NbP (P$\bar{6}$m2, #187); GGA-PBE; electronic DOS in a window of about ±0.2 eV centered on the Fermi energy 0.269 states/eV per atom
Zr$_{2}$Nb$_{3}$CN$_{4}$ (Immm, #71), on the lattice of Ti2Nb3CN4; WC; electronic DOS in a window of about ±0.2 eV centered on the Fermi energy 0.363 states/eV per atom
CuSn2ZnO4 (P4mm); PBE+D3(BJ); electronic DOS in a window of about ±0.2 eV centered on the Fermi energy 0.228 states/eV per atom
BaPdO2 (P4/mmm); GGA-PBE (remark: doubtful); electronic DOS in a window of about ±0.2 eV centered on the Fermi energy 0.484 states/eV per atom